[PBEsol+SOC] tetragonal FeCo₅Ni₂ (I4/mmm): density of states within about 0.2 eV of the Fermi level = 1.191 states/eV per atom, largest spin moment on one atom = 2.564 μB, largest orbital moment on one atom, in size = 0.081 μB